Simulation summary

an antiparallel bilayer of CdI2 sliding from AbC AcB to AbC BaC stacking, sites lettered from the bottom, anions in capitals | r²SCAN+rVV10 (remark: not checked against measurements) | shift in the vacuum electrostatic potential step, Δ(V_above − V_below) -4.3 mV | half the magnitude of the change in 2D out-of-plane polarization on switching 0.019 pC/m | binding energy per area between adjacent layers 11.71 meV Å⁻² | sliding energy barrier 15.95 meV per unit cell | sliding energy barrier per unit area 1.026 meV Å⁻² | maximum lateral force per unit area during interlayer sliding 211 MPa
a parallel bilayer of CdI2-type ZnBr2 on SnSe2 sliding from AbC AbC to AbC BcA stacking, sites lettered from the bottom, anions in capitals, strained to a common lattice | HSE06-D3(BJ) on r²SCAN+rVV10 geometries (remark: not checked against measurements) | shift in the vacuum electrostatic potential step, Δ(V_above − V_below) -9.6 mV | half the magnitude of the change in 2D out-of-plane polarization on switching 0.042 pC/m
an antiparallel bilayer of CdI2-type ZnBr2 sliding from AbC AcB to AbC BaC stacking, sites lettered from the bottom, anions in capitals | HSE06-D3(BJ) on r²SCAN+rVV10 geometries (remark: not checked against measurements) | shift in the vacuum electrostatic potential step, Δ(V_above − V_below) -1.8 mV | half the magnitude of the change in 2D out-of-plane polarization on switching 0.008 pC/m
monolayer MgCl₂ sliding on monolayer SnS₂ from the antiparallel AbC AcB to the antiparallel AbC BaC configuration, sites lettered from the bottom, anions in capitals, strained to a common lattice | HSE06-D3(BJ) on r²SCAN+rVV10 geometries (remark: not checked against measurements) | shift in the vacuum electrostatic potential step, Δ(V_above − V_below) 13.2 mV | half the magnitude of the change in 2D out-of-plane polarization on switching 0.058 pC/m